DFT results

- InB4N2As3 (R3m), on the lattice of InB4N2P3: BEEF-vdW density of electronic states g(E) within roughly 0.2 eV on either side of the Fermi level 0.130 states/eV per atom
- SeOH2 (Pca21): HSE06+D3 mass per unit volume 3.003 g cm⁻³, mean distance to the closest neighbouring atom 1.232 angstrom, lattice parameter a 4.322 angstrom, lattice parameter b 7.073 angstrom, lattice constant c 7.018 angstrom, mean distance between the H site and its first-shell neighbors 1.232 angstrom
- MgHf$_3$N$_4$ (I4/mmm), +2.25% uniaxial strain parallel to [001]: r²SCAN+rVV10 density of electronic states g(E) within roughly 0.2 eV on either side of the Fermi level 0.188 states/eV per atom
- SbGaO3 (R3m), on the lattice of SbAlO3: hybrid DFT (HSE06) calculated lowest direct bandgap 4.375 eV
- Zr$_2$FeRh (Cmmm): PBEsol+DMFT long-time d-shell moment in the paramagnet (maximum over sites) 0.725 μB, largest unscreened (instantaneous) d-shell local moment 1.852 μB, quasiparticle mass enhancement 1.705
- Sn$_2$HfO$_4$ (P4$_2$/mbc): B3LYP calculated lowest direct bandgap 3.457 eV, G$_H$ 24.54 GPa, Young's modulus E in the Hill approximation 64.53 GPa, stiffness matrix element C11 67.15 GPa, stiffness matrix element C12 56.87 GPa, stiffness matrix element C13 29.48 GPa
- PbCl2-type cadmium difluoride, ε$_{biax}$ = +3% in the (010) plane: BEEF-vdW effective mass of electrons 0.37 m_e [measured: unstrained CdF2 (Fm-3m): electron mass = 0.4 m_e]
- Mg2BeS2Te (Cmc21): PET-OMat-S (machine-learned potential) G$_H$ 25.28 GPa, Young's modulus E in the Hill approximation 65.75 GPa, ν$_H$ 0.300, v$_L$ (polycrystal) 5.424 km s⁻¹, polycrystalline transverse sound velocity 2.897 km s⁻¹, θ$_D$ from the mean sound velocity 339.2 K